Calculated properties

Within PBE, Mo3Ni (Pm-3m, No. 221) (remark: without LO-TO splitting) is found to have a highest zone-center phonon of 256 cm⁻¹.
CoTiAl (F-43m, No. 216) was studied in SevenNet-l3i5 (machine-learned potential) (remark: without LO-TO splitting), where its highest zone-center phonon equals 345 cm⁻¹.
Cd3ZnS3Se (R3m, No. 160) was studied in PBE (remark: without LO-TO splitting), where its highest zone-center phonon equals 271 cm⁻¹.
Within LDA, Sn2ZnO3 (Cmme, No. 67) (remark: without LO-TO splitting) is found to have a highest zone-center phonon of 566 cm⁻¹.